Computed values

formula & symmetry & case & functional & result \\
\hline
monoclinic Ti$_3$VB$_4$ & Pm, monoclinic & +3% biaxial strain in the (001) plane, other dimensions held & PBE & density of electronic states g(E) within roughly 0.2 eV on either side of the Fermi level 0.548 states/eV per atom; energy relative to the unstrained structure 29.55 meV atom⁻¹; mean in-plane normal stress in the tension-positive convention 14.45 GPa \\
MoVS$_3$Te & - & two-dimensional structure & PBEsol & density of electronic states g(E) within roughly 0.2 eV on either side of the Fermi level 0.680 states/eV per atom \\
orthorhombic Ga & Cmce, orthorhombic & -2.4% biaxial strain in the (001) plane & PBEsol & density of electronic states g(E) within roughly 0.2 eV on either side of the Fermi level 0.200 states/eV per atom; energy relative to the unstrained structure 8.781 meV atom⁻¹; mean in-plane normal stress in the tension-positive convention -3.096 GPa \\
SrHf5 & P2/m & - & r2SCAN & density of electronic states g(E) within roughly 0.2 eV on either side of the Fermi level 1.145 states/eV per atom \\